harmonic transition-state theory on rev-vdW-DF2 predicts that CH2C(a) → CHC(a) + H(a) on the Ru(10-15) facet (remark: this method missed its lab check on barriers) has a log10 of the forward rate constant in s⁻¹ (200 °C) of 11.0, a log10 of the forward rate constant in s⁻¹ (300 °C) of 11.4, a log10 of the forward rate constant in s⁻¹ (400 °C) of 11.6 and a log10 of the backward rate constant in s⁻¹ (300 °C, per site at unit coverages) of 6.1.